First-principles data

Task: estimate the HSE06-D3(BJ)//r²SCAN+rVV10 result for the etch step (*Si)SiH2F + H2O(g) → *SiH + SiH2F(OH)(g) (H2O breaking the last Si-Si back bond) on H-covered Si(111) with one adatom bound to each topmost Si (in-plane cell area of 1.15 nm²) (remark: its k-points omit Γ, so the gap may be too wide).
Answer: lowest unoccupied level of the slab (after the step, with any gaseous product gone, relative to vacuum) -3.43 eV

Task: estimate the r²SCAN+rVV10 result for the etch step (*Ge)(*GeH)2GeH + HF(g) + NH3(g) → (*Ge)(*GeH)2GeF + H2(g) + NH3(g) (HF replacing H, with NH3 as the proton's relay) on H-covered Ge(110) with one adatom bound to each topmost Ge (in-plane cell area of 1.36 nm²) (remark: its k-points omit Γ, so the gap may be too wide).
Answer: lowest unoccupied level of the slab (after the step, with any gaseous product gone, relative to vacuum) -3.05 eV

Q: What does HSE06-D3(BJ)//r²SCAN+rVV10 give for the etch step (*O)SiF3 + CHF3(g) → *OCHF2 + SiF4(g) (CHF3 breaking the last Si-O back bond; once the site has reacted with 2 HF) on α-cristobalite SiO2(101) with 4.9 F per nm² (1.63 nm² cell)?
A: The lowest unoccupied level of the slab (after the step, with any gaseous product gone, relative to vacuum) is -1.79 eV.